First-principles data

PBEsol run on LaFe2PN [Cmcm] finished: lowest zone-centre optic mode frequency (negative when imaginary) = 131.9 1/cm
r2SCAN+D3(BJ) run on orthorhombic AgS2 [Fmmm], Ag-site Hg, substituted fraction x = 1/10 finished: substitution energy = 0.58 eV
r2SCAN run on rhombohedral W4Ti3(0001) surface [R-3m], 19.0 Å thick finished: work function = 4.50 eV
LDA run on monoclinic Zn7Cu2La3(100) surface [C2/m], 13.2 Å thick (remark: doubtful: it includes the strain energy of another functional's geometry) finished: γ_surf = 1.11 J/m2
r2SCAN run on PdAu6 [P4/mmm], neutral Pd interstitial, 28-atom cell finished: maximum atomic displacement in the host lattice = 0.050 Å
PBEsol run on Sr3Cu2O5 [Immm] finished: calculated bandgap = 0.00 eV
MACE-MPA-0 (machine-learned potential) run on rhombohedral W3IrZrHf [R3m] finished: Voigt–Reuss–Hill shear modulus = 89.31 GPa, isotropic Young's modulus in the Voigt–Reuss–Hill (VRH) scheme = 238.8 GPa, frequency of the highest optical mode at Γ in the computed cell = 186.1 1/cm, Poisson's ratio (Voigt–Reuss–Hill average) = 0.337, aggregate compressional wave velocity VP = 4.827 km/s, shear sound speed (polycrystalline) = 2.393 km/s
HSE06 run on hexagonal Sn3Sc3Si2 [P-62m] finished: calculated bandgap = 0.00 eV